Compound & Symmetry & Functional & Electronic density of states near the Fermi level (within about 0.4 eV) [states/eV per atom] & Spin polarization near the Fermi level [%] & Largest atomic spin magnetic moment [Bohr magnetons] \\
\hline
Co2InS2 & I4/mmm & MS-PBEl & 0.651 & 20.56 & 0.795 \\